First-principles data

Calculations on orthorhombic silicon diselenide with HISS yield a calculated widest DOS gap near the Fermi level EF of 3.038 eV and a calculated gap between the highest occupied and lowest unoccupied levels of 3.038 eV. As measured, SiSe2 (phase not stated) has a band gap of 2.4 eV.
Calculations on a (001)-oriented film of Al2Cu3Au2 (~13 Å thick, indexed on the ordered crystal's axes, outermost Al replaced by In) with BLYP yield a mean density of states in a window of roughly ±0.2 eV centred on EF of 0.312 states/eV per atom.
With HSE06, we obtain for the (110) monoclinic ordered Sr0.2Ca0.8S surface (C2/m) (11.4 Å thick) an ionization potential (IP) of 5.17 eV.
Calculations on a neutral Ge-on-vanadium antisite defect (Ge(V)) in tetragonal VTaGe (P4/nmm) (24 atoms per supercell) with WC yield a mean density of states in a window of roughly ±0.4 eV centred on EF of 0.576 states/eV per atom.